{"compound": "Si–O bond-breaking reaction between H2O and the organosilicate low-k model compound Si(CH3)2F-OSiH3 in the aqueous phase", "system": "3 further explicit waters, in pure water, associative path", "method": "ωB97M-V/SMD//B3LYP-D4", "remark": "this method missed its lab check; no saddle was found, so a constrained structure stands in for it", "ΔE‡_el (separated reactants → TS1, Si-O bond formation) [kJ mol⁻¹]": 41.5}
{"compound": "the aqueous oxidation of the In-As bond of In(OH)2(H2O)-AsH2 (a cluster model of InAs) by H2O2", "system": "4 further explicit waters, etchant at 1 mol/L, multistep oxidation", "method": "ωB97M-V/SMD//B3LYP-D4", "remark": "this method missed its lab check; probably too high, as this functional overestimates saddles with a long O-O bond; includes the metal's uptake of water; the metal may hold too few waters", "electronic energy of the first transition state relative to the separated reactants (As-O forms, O-O breaks and 2 H transfers) [kJ/mol]": 50.3}